First-principles data

GaNaS2 (P-3m1), using the NaAlS2 cell parameters / HSE06+BSE / ground-state direct-exciton binding energy 0.381 eV / refractive index at 589 nm including excitonic effects 2.690